DFT results

trigonal ordered In0.5Al0.25Ga0.25N (P3m1)
functional: PET-OMAD-S (machine-learned potential)
remark: doubtful: the cell and its end members may not have kept one structure
E_mix (ref. InGaN2 and InAlN2, both P3m1): 1.419 meV atom⁻¹